Simulation summary

Crystal; System; Functional; Remark; Result
Cr(110)/MgWO4(−111) (wolframite type) interface; -; r2SCAN+rVV10; this method failed a lab check: a work of adhesion's change between two substrates; "work of separation 1.73 J/m²; work of adhesion (at most twice the metal's surface energy) 1.73 J/m²; contact angle 117 degrees"
YAg(110) contact on MgTe2O5(001); -; r2SCAN+rVV10 with HSE06 band edges; this method failed a lab check: a barrier's change between two metals on one substrate; "electron barrier 1.43 eV; hole barrier 1.84 eV"
amorphous Al2O3–Os3Ag interface; -; r2SCAN meta-GGA; a learned potential made the glass; "work function of the parted electrode 4.064 eV; unrelaxed work of separation 0.917 J/m²"
(001)-oriented MoSi2 contact on (110)-oriented silicon, with antimony substituted for silicon at the interface; 2D concentration of 1.59×10¹⁴ atoms per cm²; r2SCAN meta-GGA; "an idealized interface; this method failed its lab check"; "electron barrier 0.37 eV; hole barrier 0.41 eV"
Cd(0001)/HfS2(0001); -; r2SCAN+rVV10; this method failed a lab check: work of separation; work of separation 0.49 J/m²
ScGe(010)/perovskite CaSnO3(001); -; r2SCAN+rVV10; this method failed a lab check: work of separation; work of separation 2.53 J/m²
BaTiO3/K0.5Ag0.5NbO3 on BaTiO3(001); -; a dielectric-dependent hybrid + SOC; -; "hole barrier from the first layer into the second -0.116 eV; calculated first layer's gap 3.187 eV; calculated second layer's gap 2.712 eV"
NbPd3/Ga2AsP(110) interface; -; r2SCAN meta-GGA; -; interface energy 0.63 J/m²